Formula  Space group  Case  Functional  Remark  Eigenvalue of A(²⁹Si) closest to zero [MHz]  ²⁹Si A-tensor principal component of second-largest magnitude [MHz]  ²⁹Si principal hyperfine coupling constant of largest magnitude [MHz]
β-Si$_{3}$N$_{4}$  -  Mg–O complex (Mg$_\text{Si}$–O$_\text{N}$), charge +1, spin 1, on the N site with 3 Si at a mean 1.74 Å, about C1 symmetry, nucleus: Si with 4 N at 1.71 to 1.74 Å, 4.12 Å from the atom with the most spin  HSE  the isotropic part lacks core polarization  12.9  13.3  13.8
Si  -  B–Ga complex (B$_\text{Si}$–Ga$_\text{Si}$), charge -1, spin 1/2, about C3v symmetry, nucleus: Si with 4 Si at 2.36 to 2.37 Å, 5.77 Å from the atom with the most spin, mean of 3 alike  HSE  probably depends on the cell's size; the isotropic part lacks core polarization  -1.14  -1.42  -5.68
α-quartz SiO2  P3221  interstitial H next to interstitial O, charge 0, spin 1/2, about C1 symmetry, nucleus: Si with 4 O at 1.60 to 1.61 Å, 2.9 Å from the atom with the most spin  HSE  the isotropic part lacks core polarization  1.01  2.57  2.75
4H-SiC  P6$_{3}$mc, hexagonal  Si-on-C antisite, 4H polytype, charge +1, spin 1/2, on the quasi-cubic site of C, about C1 symmetry, nucleus: Si with 3 C at 1.85 to 1.88 Å and 1 Si at 2.20 Å, 2.2 Å from the atom with the most spin  HSE  the isotropic part lacks core polarization  14.6  15.9  -29.0
sinoite (Si$_{2}$N$_{2}$O)  -  Zn dopant on a Si site, charge +1, spin 3/2, about C1 symmetry, nucleus: Si with 1 O at 1.61 Å and 3 N at 1.70 to 1.75 Å, 3.36 Å from the atom with the most spin, mean of 3 alike  HSE  not fully relaxed; the isotropic part lacks core polarization  9.07  9.28  9.56
HfSiO4  I41/amd  Ge on Hf's site, charge -1, spin 1/2, about C2v symmetry, nucleus: Si with 4 O at 1.62 to 1.63 Å, 3.7 Å from the atom with the most spin, mean of 2 alike  HSE  this charge is never the stable one; the isotropic part lacks core polarization  -11.5  -11.6  -16.2
zinc-blende SiGe  -  P–vacancy complex (P$_\text{Ge}$–V$_\text{Si}$), an ordered alloy, charge 0, spin 1/2, about Cs symmetry, nucleus: Si with 4 Ge at 2.39 to 2.41 Å, 2.4 Å from the atom with the most spin, mean of 2 alike  HSE  the isotropic part lacks core polarization  -3.49  -5.77  -17.4